Simulation summary

TaWMoN3 [P3m1], V substituting for W, 1 in 4
functional: PBEsol
unit cell dimension a: 2.871 angstrom
c lattice constant: 8.496 angstrom
⟨d$_{NN}$⟩ (dopant site, 6-fold coordination): 2.142 angstrom
lattice volume change on a per-atom basis: -1.296 %

Al$_{2}$CuAg(110) [#99], 6.0 Å film
functional: MACE-MPA-0 (machine-learned potential)
surface energy per unit area: 0.92 J m⁻²

tetragonal scheelite bismuth vanadate [#88]
functional: PBE
computed min. direct gap: 2.102 eV

Sc5InN6 [Cmmm]
functional: PBE
remark: without LO-TO splitting
maximum zone-center phonon frequency (no LO-TO splitting): 568 1/cm